Computed values

Q: What does HSE06 give for Li4RaSb2 (R-3m, No. 166) ((0001) plane strained biaxially by +1%)?
A: The lattice parameter along the a axis is 4.837 Å, the lattice constant c is 26.83 Å, the calculated density is 4.557 g/cm³, the average nearest-neighbor distance is 2.937 Å, the minimum first-shell distance around Sb is 2.811 Å and the maximum distance from Sb to its first-shell neighbors is 3.058 Å.

Task: estimate the MACE-MPA-0 (machine-learned potential) result for CaLaRu2Sn2 (P4mm) (+4.5% biaxial strain in the (001) plane, other dimensions held).
Answer: minimum optical phonon frequency ω_min at the Γ point (imaginary modes negative) 61.20 cm⁻¹

Q: What does r2SCAN give for TiCoPtGa (I-4m2)?
A: The V/N is 13.5 A^3/atom.

Task: estimate the PET-OMat-S (machine-learned potential) result for MnZrO3 (R-3).
Answer: minimum optical phonon frequency ω_min at the Γ point (imaginary modes negative) 136.9 cm⁻¹

Q: What does r2SCAN give for MgHg2Zn2Se5 (I-4m2)?
A: The enthalpy of formation is -0.71 eV per atom.

Task: estimate the HSEsol result for gamma-FeSi2 ((111) plane strained biaxially by -0.5%).
Answer: density of states within about 0.2 eV of the Fermi energy 0.655 states/eV per atom, average vF 5.478 10⁵ m/s, energy difference ΔE with respect to the unstrained lattice -0.335 meV/atom and ⟨σ∥⟩ (tension positive) 0.388 GPa

Q: What does LDA give for ordered ZnSe0.75Te0.25 (R3m, No. 160) (remark: without LO-TO splitting)?
A: The ω_max(Γ) is 245 cm⁻¹.

Q: What does PBEsol give for Ag2FeVS4 (Amm2, No. 38) (remark: not the ground state)?
A: The magnetic moment is 0.11 Bohr magnetons per atom.

Q: What does MACE-MPA-0 (machine-learned potential) give for Al4GaP3Se3 (Pmm2)?
A: The V/N is 22.9 A^3/atom.

Q: What does HSE06 give for ilmenite-type MgSnO3 (R-3, No. 148)?
A: The calculated electronic band gap is 4.48 eV.
In the lab, MgSnO3 (phase not stated) shows an optical gap of 3.38 eV (film, direct allowed, spray-deposited from 1:1 Mg:Sn solution, annealed at 500 C, Tauc plot).

Q: What does PBEsol give for ordered Mg0.5Hg0.5S (P-4m2, No. 115) (uniaxially strained by -1% along [100])?
A: The V/N is 23.8 A^3/atom.

Task: estimate the r2SCAN result for NaLiZnS2 (P3m1, No. 156).
Answer: enthalpy of formation -1.27 eV per atom

Task: estimate the SG4 result for BaPbSe2 (P63/mmc, No. 194).
Answer: V/N 31.4 A^3/atom

Q: What does evGW0@r2SCAN give for GaAl2Sb3 (P3m1, No. 156) (pressurized to 2 GPa)?
A: The calculated direct band gap is 1.549 eV.

Task: estimate the AM05 result for macedonite (PbTiO3) (uniaxially strained by -2.4% along [100]).
Answer: energy difference ΔE with respect to the unstrained lattice 3.168 meV/atom and uniaxial tensile stress (negative in compression) -2.696 GPa

Q: What does OFR2 give for Mn2Pt3 (I4/mmm) (remark: not the ground state)?
A: The density of states within about 0.2 eV of the Fermi energy is 0.599 states/eV per atom, the spin polarisation of the electronic states near the Fermi level is 31.16 % and the maximum spin magnetic moment on a single atom is 3.848 Bohr magnetons.

Task: estimate the HSE06 result for Ga2Al2PAs3 (Amm2, No. 38) (same cell size and shape as Ga2Al2PSb3).
Answer: calculated electronic band gap 0.76 eV

Q: What does PBEsol give for ZrSi2CGe2 (Imm2, No. 44) ((100) plane strained biaxially by -1.5%)?
A: The minimum optical phonon frequency ω_min at the Γ point (imaginary modes negative) is 31.51 cm⁻¹.

Task: estimate the rVV10 result for BaGe2Br6 (C2/m, No. 12) (same cell size and shape as PbGe2Br6).
Answer: calculated electronic band gap 2.42 eV

Q: What does HSE06+D3(BJ) give for AuF2 (Cmce, No. 64) (uniaxially strained by +1% along [001])?
A: The V/N is 16.1 A^3/atom.

Task: estimate the MACE-MPA-0 (machine-learned potential) result for BaIrGeO6 (P312, No. 149) (remark: not the ground state; without LO-TO splitting).
Answer: ω_max(Γ) 645 cm⁻¹

Task: estimate the PBEsol result for B2 RuAl (Pm-3m, No. 221) (uniaxially strained by -3% along [111]) (remark: without LO-TO splitting).
Answer: ω_max(Γ) 369 cm⁻¹

Task: estimate the RS-DDH result for CaRhO6Cl (P312, No. 149).
Answer: calculated electronic band gap 2.35 eV

Q: What does PBEsol give for ZrCuPdAu (Pmmm, No. 47) (remark: without LO-TO splitting)?
A: The ω_max(Γ) is 180 cm⁻¹.